Formula & Symmetry & Case & Theory & Remark & Result \\
\hline
Ta7Mo & I4/mmm & (100) surface, 4.6 Å film & r²SCAN & - & DOS within ~0.2 eV of E$_F$ 1.330 states/eV per atom \\
Co$_2$Ge (001) surface & P4/nmm & thickness t = 11.7 Å & r2SCAN+rVV10 & - & net magnetization 0.9 μB per atom \\
GePt$_2$Si & Pmc2$_1$ & neutral Pt vacancy (site 1 of 4), 32-atom supercell, elemental reference states & rMS-RPBEl & doubtful: it includes the strain energy of another functional's geometry & defect formation enthalpy ΔH$_f$ 1.6 eV \\
AgAuLaPd (11$\bar{2}$0) surface & R3m & thickness t = 6.9 Å & r²SCAN & - & mean nearest-neighbour distance 2.810 Å; geometric slab thickness excluding atomic radii 4.756 Å; separation of the closest pair of atoms 2.678 Å \\
CaZn$_2$ & P6$_3$/mmc & neutral Zn vacancy (6-fold site), 36-atom simulation cell & r²SCAN & - & DOS within ~0.4 eV of E$_F$ 0.449 states/eV per atom \\
CrFrSe$_2$ & R3m & P-for-Se substitution (site 1 of 2), site fraction 1/14 & r²SCAN & - & a 3.916 Å; c-axis lattice parameter 24.50 Å; mean dopant–neighbour distance over the 3 closest atoms 2.436 Å; volumetric strain based on volume per atom -0.502 % \\
BaWN3 & P1 & neutral Ba vacancy (site 1 of 2), 30-atom cell & DSH & doubtful: the run may have ended in a false, metastable or unconverged electronic or spin state & cell spin magnetic moment 2 Bohr magnetons \\
CdSe & P4$_2$/mnm & - & AM05 & - & 50th-percentile optical transition energy 4.228 eV \\
Sc10Ga3Sb3 & P-62m & - & HSE06 & - & DOS within ~0.4 eV of E$_F$ 0.488 states/eV per atom \\
C$_2$Ge$_5$PSi$_6$Sn$_2$ & Cm & middle dopant–dopant configuration & HSE06 & - & DOS within ~0.4 eV of E$_F$ 0.122 states/eV per atom \\
Se$_6$VZr$_2$ & - & Br-for-Se substitution in a sheet, site fraction 1/24 & PBEsol & doubtful & cell spin magnetic moment 5.388 Bohr magnetons \\
NiIn6Bi2 & P-62m & - & LDA & doubtful & DOS within ~0.2 eV of E$_F$ 0.411 states/eV per atom \\
Sc$_2$TiZn$_3$ (101) surface & P4/mmm & thickness t = 12.3 Å & SOGGA & - & electron work function 3.6 eV \\
Rb2Cu2HfTe4 & C222 & Sb substituting for Te, 1 in 16 & ωB97X & - & calculated energy gap between occupied and unoccupied states 5.045 eV; cell spin magnetic moment 1 Bohr magnetons; max. atomic spin moment m$_s$ 0.406 Bohr magnetons \\
Bi$_2$BrClO$_2$ & P4mm & 2D sheet, 2 layers thick & HSE06@PBE & - & VBM depth below vacuum 7.9 eV \\
ZrTiSn & P31m & neutral Ti-on-Zr antisite, 27-atom cell, from the pure elements & PET-OMat-S (machine-learned potential) & - & defect formation enthalpy ΔH$_f$ 0.6 eV \\